DFT results

Formula & Symmetry & Method & Theoretical minimum direct band gap [eV] \\
\hline
orthorhombic Al$_4$IrRe & F222 & r2SCAN & 0.92 \\